DFT results

* amorphous InGaZnO_x (In/Ga/Zn molar ratio 1/3/6), O atom (bonded to 1 In and 2 Ga; 3.53 Å from the defect) at an O vacancy holding one H (charge -1; as H on metal; the missing O was bonded to 1 In, 1 Ga and 2 Zn; nearest metals Zn at 1.9 Å, Zn at 2.0 Å, Ga at 2.0 Å, In at 2.2 Å and Zn at 2.8 Å): r2SCAN (remark: such values missed their lab check; a learned potential made the glass; it may ionize in a larger cell; metals trap two of the electrons, and in HSE06 such forms are almost never as stable as charge +1) ¹⁷O quadrupole coupling C_Q (eQV_zz/h) 4.34 MHz, electric-field-gradient (EFG) asymmetry η 0.80
* a-InZnO (In:Zn = 1:1), O atom (bonded to 3 In and 1 Zn; 2.87 Å from the defect) at an O vacancy holding two H (charge +2; as one H on metal and a hydroxyl; the missing O was bonded to 3 In and 1 Zn; nearest metals Zn at 1.8 Å, In at 2.2 Å, In at 2.3 Å, In at 2.8 Å and In at 3.0 Å): r2SCAN (remark: such values missed their lab check; a learned potential made the glass) ¹⁷O quadrupole coupling C_Q (eQV_zz/h) -0.88 MHz, electric-field-gradient (EFG) asymmetry η 0.81